Simulation summary

CoPt₂Al₄ (R-3m), (10-11) slab, 10.7 Å thin film; r2SCAN; specific surface energy 1.9 J m⁻²
HfPtSe₂Te₂, neutral point defect Vac_Hf in a sheet, 36-atom supercell; GAM; work function 4.9 eV
Hf₂Zr₂Se₃STe₄ (Cm); r2SCAN+D3(BJ); enthalpy of formation -1.3 eV/atom
LiBaOH (P4/nmm), point defect Na_Li, 1/8 substitution; r2SCAN+rVV10; theoretical max. energy gap near EF 2.674 eV; theoretical energy of the lowest unoccupied state relative to the highest occupied state 2.674 eV
HfPtNi₄ (F-43m); LDA; DOS near EF (about ±0.4 eV) 1.177 states/eV per atom
Ag₂InGaTe₄ (I-42m), neutral point defect Vac_Te, 32-atom supercell; r2SCAN; average outward movement of the atoms coordinating the defect site -0.442 angstrom; largest displacement of a host atom 0.928 angstrom
Mg₃Ru₂Ga₃ (P-62m), neutral point defect Vac_Ru, relative to the pure elements, supercell of 24 atoms; r2SCAN; E_form 0.8 eV
YScTa2O8 (C2), S substituting for O (site 4 of 4), 1 in 16; r2SCAN; unit-cell parameter a 7.032 angstrom; b-axis length 10.98 angstrom; c-axis lattice parameter 5.101 angstrom; mean dopant–nearest-neighbour distance 2.368 angstrom; per-atom volume change ΔV/V0 4.961 %